Computed values

Crystal & Symmetry & System & Theory & Energy relative to the unstrained structure [meV per atom] & Average in-plane stress (tensile positive) [GPa] \\
\hline
InAlPAs & R3m & -1% biaxial strain in the (0001) plane & N12 & 2.505 & -1.612 \\